1. CuNi(CN)4 (space group Cmcm): hybrid DFT (HSE06) computed E_g (monolayer) 4.37 eV
2. AtBiSe (space group No. 156): hybrid DFT (HSE06) computed E_g (monolayer) 2.03 eV
3. AsO4P (space group No. 11): hybrid DFT (HSE06) computed E_g (monolayer) 6.42 eV
4. AlSe (space group No. 194): hybrid DFT (HSE06) computed E_g (monolayer) 2.68 eV
5. NbO4RbTl2 (space group No. 31): hybrid DFT (HSE06) computed E_g (monolayer) 4.15 eV
6. MoS4W (space group No. 38): hybrid DFT (HSE06) computed E_g (monolayer) 2.21 eV
7. B4H16U (space group No. 63): hybrid DFT (HSE06) computed E_g (monolayer) 3.07 eV
8. BaCdSn2F8 (space group P2/m): hybrid DFT (HSE06) computed E_g (monolayer) 5.53 eV
9. BiGaO3 (space group No. 148): r2SCAN+rVV10 computed E_g (monolayer) 4.02 eV, computed minimum vertical band gap of the free-standing layer 4.16 eV, computed monolayer band gap with spin-orbit coupling 3.81 eV
10. Ba2CuZn (space group No. 194): r2SCAN+rVV10 computed E_g (monolayer) 0.00 eV
11. GeSe (space group No. 186): r2SCAN+rVV10 computed E_g (monolayer) 2.63 eV, computed minimum vertical band gap of the free-standing layer 2.84 eV
12. AsTe (space group No. 5): hybrid DFT (HSE06) computed E_g (monolayer) 1.77 eV